First-principles data

Q: What does r²SCAN+rVV10 give for Co2Hf3Ge4 (C2/m) (remark: doubtful: a missing or small moment may come from starting with too little spin, or none)?
A: The density of states within about 0.4 eV of the Fermi level is 0.531 states/eV per atom.

Task: estimate the DD-RSH-CAM result for a nickel substitutional on palladium in potassium hexafluoropalladate(IV) (P-3m1, No. 164) (sublattice concentration 1/6).
Answer: calculated widest gap near the Fermi level 8.289 eV and calculated gap between filled and empty levels 8.289 eV

Q: What does vdW-DF2 give for the (010) surface plane of Cd3HgS3Se (Cm, No. 8) (8.4 Å thin film) (remark: doubtful: it includes the strain energy of another functional's geometry)?
A: The surface energy is 0.34 J/m².

Task: estimate the PBEsol+DMFT result for a manganese substitutional on vanadium in VNi3Se4 (P-43m, No. 215) (sublattice concentration 1/4).
Answer: largest lasting moment of a d shell in the paramagnet 1.344 μB and largest instantaneous moment of a d shell 2.525 μB